rSCAN predicts that the (11-20) surface of wurtzite CuH (5.7 Å film) (remark: doubtful: it includes the strain energy of another functional's geometry) has a surface energy γ of 0.48 J/m^2.
HSE06 predicts that the (010) surface of AgGaTe2 (P21/c, monoclinic) (4.1 Å film) has a surface energy γ of 0.17 J/m^2.
r2SCAN gives the (010) surface of Ti3InN (C2/m, monoclinic) (8.3 Å film) a surface energy γ of 1.74 J/m^2.
HSE06 gives the (100) surface of PdAu (Pmma, orthorhombic) (9.3 Å film) (remark: doubtful: it includes the strain energy of another functional's geometry) a surface energy γ of 1.05 J/m^2.
optPBE-vdW predicts that the (010) surface of TiRu6Al5 (Cmmm) (12.7 Å film) (remark: doubtful: it includes the strain energy of another functional's geometry) has a surface energy γ of 2.29 J/m^2.
SG4 predicts that the (001) surface of Hf2Ni3Cu4 (C2/m, monoclinic) (18.1 Å film) (remark: doubtful: it includes the strain energy of another functional's geometry) has a surface energy γ of 1.91 J/m^2.
LDA gives the (110) surface of Ti2CrRh (P4/mmm, tetragonal) (10.6 Å film) (remark: doubtful) a surface energy γ of 2.83 J/m^2.
PBEsol predicts that the (010) surface of Sr2Pd2Zn3 (C2/m, monoclinic) (10.3 Å film) has a surface energy γ of 0.99 J/m^2.
r2SCAN gives the (111) surface of Ag3ZnIn8 (Pm-3m, cubic) (11.3 Å film) a surface energy γ of 0.59 J/m^2.
LDA predicts that the (100) surface of SrNiSi3 (I4mm, tetragonal) (8.3 Å film) (remark: doubtful: it includes the strain energy of another functional's geometry) has a surface energy γ of 1.18 J/m^2.
HSE06 predicts that the (11-20) surface of ordered ScTe0.5Se0.5 (P63/mmc, hexagonal) (9.7 Å film) (remark: doubtful: it includes the strain energy of another functional's geometry) has a surface energy γ of 0.83 J/m^2.
r2SCAN+rVV10 predicts that the (10-10) surface of TiTaAl (P63/mmc) (11.8 Å film) has a surface energy γ of 2.77 J/m^2.